DFT results

[HSE06-D3(BJ)//r2SCAN+rVV10 with a ωB97M-V cluster correction] α-cristobalite SiO2(101) with 4.9 single silanols per nm², reaction O-H* + Ti(C5Me5)(OMe)3 → O-Ti(OMe)3* + C5Me5H (first ligand exchange), 1.63 nm² cell (remark: r2SCAN+rVV10 missed its lab check on barriers): activation energy from the adsorbed state = 1.46 eV, barrier height measured from the separated reactants = 0.12 eV, activation barrier for the reverse reaction, starting from the adsorbed products = 0.96 eV